compound & case & method & remark & lg(k/s⁻¹) per bond from Eyring theory at 80 °C and c(etchant) = 1 mol/L \\
\hline
aqueous cleavage of the Ga-O bond of Ga(OH)2(H2O)-OZn(OH)(H2O)2 (a cluster model of an oxide of In, Ga, Zn or Sn, such as IGZO or ITO) by HF2⁻ & pathway with the entering group first bound to the metal, at 1 M etchant with 3 more explicit waters & PBE0-D3(BJ)/SMD//B3LYP-D4 & this method missed its lab check; the change with temperature is unreliable; the metal has fewer neighbors than in many solids, so may react far more easily than its film; the metal may hold too few waters; ωB97M-V's barriers on metals are below measured ones; forms with a further bridge, which can be much lower, were left out & 9.2 \\